Formula; Space group; Theory; Energy per atom referenced to the P3221 structure [meV per atom]
rock-salt HgS; Fm-3m; RPA@r2SCAN; 193.4